DFT results

When the second transition state in the aqueous cleavage of the Ge-Ge bond of GeH2(OH)-GeH3 (a cluster model of germanium) by HF2⁻ with NH4⁺ (3 further explicit waters, etchant at 1 mol/L, its parts already together, direct path with no adduct; at this point: H transfer) is calculated with B3LYP-D4/C-PCM, the Ge–Ge distance to the leaving group is 4.086 Å and the magnitude of the imaginary vibrational frequency is 908 cm^-1.